First-principles data

Within r2SCAN meta-GGA, cleavage along the (110) plane of CaO (Fm3̄m) (cut between atomic planes 1.69 Å apart, with Ca and O outermost on both sides) is found to have a decohesion energy without relaxation at a separation of 0.15 Å beyond the equilibrium interplanar spacing of 0.089 J/m^2, a decohesion energy without relaxation at a separation of 0.3 Å beyond the equilibrium interplanar spacing of 0.308 J/m^2, a decohesion energy without relaxation at a separation of 0.45 Å beyond the equilibrium interplanar spacing of 0.602 J/m^2, a decohesion energy without relaxation at a separation of 0.6 Å beyond the equilibrium interplanar spacing of 0.930 J/m^2, a decohesion energy without relaxation at a separation of 0.8 Å beyond the equilibrium interplanar spacing of 1.372 J/m^2 and a decohesion energy without relaxation at a separation of 1.05 Å beyond the equilibrium interplanar spacing of 1.882 J/m^2.
Cleavage fracture on a (001) plane decorated with F_Si substitutional defects in MoSi₂ (I4/mmm) (C11b structure, 2.44 F per nm² or 1 per 4 primitive cells of the plane, neutral cell, cut between atomic planes 1.33 Å apart, with Si outermost on both sides) was studied in r2SCAN meta-GGA, where its decohesion energy without relaxation at a separation of 2.2 Å beyond the equilibrium interplanar spacing equals 3.842 J/m^2 and its unrelaxed W_sep at large separation equals 4.153 J/m^2.